Calculated properties

Compound	System	Method	Remark	Result
H-terminated Si(111) (one H per surface Si atom)	etch step (*Si)3Si• + CH2F2(g) → (*Si)3SiF + CH2F(g) (the dangling bond taking F from CH2F2), cell area 1.15 nm²	HSE06-D3(BJ)//r2SCAN+rVV10	its k-points omit Γ, so the gap may be too wide	computed gap of the thin slab with its surface states (before the step) 1.50 eV; highest occupied level of the slab (before the step, relative to vacuum) -5.30 eV; lowest unoccupied level of the slab (before the step, relative to vacuum) -3.79 eV; computed gap of the thin slab with its surface states (at the transition state) 0.85 eV; computed gap of the thin slab with its surface states (after the step, with any gaseous product gone) 1.84 eV; highest occupied level of the slab (after the step, with any gaseous product gone, relative to vacuum) -5.50 eV
non-crystalline SiO₂ carrying 4.1 Si-CH₃ moieties per nm²	etch step (*O)2Si(CH3)2 + H2O(g) → (*O)2Si(CH3)(OH) + CH4(g) (H2O replacing CH3), fourfold-coordinated Si, initially 1.64/1.65 Å from its O neighbors and 1.84/1.85 Å from its C neighbors, 1.85 Å bond dissociates, 1.45 nm² simulation cell	HSE06-D3(BJ)//r2SCAN+rVV10	may include the release of crowding strain; one patch of a glass that a learned potential made; one site of one small amorphous model	computed gap of the thin slab with its surface states (after the step, with any gaseous product gone) 7.33 eV; highest occupied level of the slab (after the step, with any gaseous product gone, relative to vacuum) -8.50 eV; lowest unoccupied level of the slab (after the step, with any gaseous product gone, relative to vacuum) -1.18 eV